Be₁₂Ta [No. 139], biaxial ε∥ = +1.5%, (100) plane; GGA-PBEsol (remark: doubtful); energy relative to the unstrained cell: 4.279 meV/atom